Calculated properties

1. VTaSi2As2 (P4mm): DFT-r2SCAN average volume per atom 15.2 Å^3/atom
2. ordered CuIn0.5Al0.5Te2 (I-42m): DFT-r2SCAN (remark: doubtful) electron effective mass 0.10 m_0
3. RhTi2 (I4/mmm), vanadium substitutional on Ti, 1/18 substitution: HSEsol mean density of states in a window of roughly ±0.4 eV centred on EF 0.327 states/eV per atom
4. ordered Zr0.5Ti0.5As (11-20) (P6_3mc), thickness t = 3.7 Å: DFT-r2SCAN mean density of states in a window of roughly ±0.2 eV centred on EF 0.551 states/eV per atom
5. InAl2P2As (I-4m2), (100) surface, 4.0 Å film: DFT-HSE06 surface energy γ 0.65 J/m^2
6. GaVO3 (010) (Cmcm), thickness t = 18.1 Å: optB88-vdW (remark: not the ground state) mean density of states in a window of roughly ±0.2 eV centred on EF 0.374 states/eV per atom, spin polarization near the Fermi level 100 %, highest spin moment of any atom 1.893 μ_B
7. Ti3Pd7 (C2/m), (100) surface, 20.6 Å film: BEEF-vdW E_vac − EF 3.81 eV
8. AlNi5, thin film exposing the (010) face, thickness ≈ 11 Å, indexed as {110} in the underlying cubic cell: DFT-r2SCAN (remark: doubtful) E_vac − EF 4.41 eV
9. Rb2AsOF5 (I4mm): N12 (remark: doubtful) harmonic mean of the directional hole effective masses 5.307 m_0
10. Ru4MoHf5 (101) (P4/mmm), thickness t = 9.5 Å: DFT-r2SCAN mean density of states in a window of roughly ±0.2 eV centred on EF 0.544 states/eV per atom
11. tricalcium aluminate (Ca3Al2O6) (I4/mmm), (101) face, thickness t = 3.6 Å: SevenNet-0+D3(BJ) (machine-learned potential) surface energy γ 1.25 J/m^2
12. Ga3Ta5 (100) (I4/mcm), thickness t = 10.2 Å: DFT-HSE06 (remark: doubtful: it includes the strain energy of another functional's geometry) surface energy γ 2.85 J/m^2
13. Ba2ZrTiO6 (Fm-3m), In substituting for Ti, 1 in 4: DD-r2SCANH theoretical energy of the lowest unoccupied state relative to the highest occupied state 0.000 eV, highest spin moment of any atom 0.100 μ_B
14. Hg3Th (P6_3/mmc): DFT-r2SCAN mean density of states in a window of roughly ±0.4 eV centred on EF 0.578 states/eV per atom
15. Ni4Pt4Co5 (100) (I4/m), thickness t = 9.2 Å: DFT-r2SCAN surface energy γ 2.25 J/m^2
16. lead(II) sulfide (PbS) (P6_3/mmc), (11-20) face, thickness t = 8.1 Å: DFT (LDA) ionization potential (IP) 4.68 eV [measured: PbS (Fm-3m): ionisation energy = 5 eV (photoemission threshold)]